Simulation summary

DFT (r2SCAN) predicts that a-TaBN (atomic ratio Ta:B:N = 50:22:28) (remark: a learned potential made the glass) has a KG electrical resistivity at 300 K of 271 μΩ-cm.
r2SCAN+rVV10 gives amorphous As29Ge10In9Se52 (remark: a learned potential made the glass; its conductivities tend to be high) a Cahill minimum lattice thermal conductivity at 300 K of 0.30 W/(m K), a high-temperature k_min from the Cahill model of 0.31 W/(m K), a longitudinal acoustic (LA) sound velocity vLA of 2.48 km/s and a S-wave velocity of 1.34 km/s.
r2SCAN+rVV10 predicts that a-SbSe (atomic ratio Sb:Se = 32:68) (remark: a learned potential made the glass; this method failed its lab check; its conductivities tend to be low) has a κAF(100 K) of 0.148 W/(m K), a κAF(150 K) of 0.157 W/(m K), a κAF(200 K) of 0.160 W/(m K), a κAF(250 K) of 0.162 W/(m K), a κAF(400 K) of 0.164 W/(m K) and a κAF(500 K) of 0.164 W/(m K).
DFT (r2SCAN) predicts that amorphous Si92Ca8 oxynitride with 28% N (remark: a learned potential made the glass) has an ε(0) of 5.508.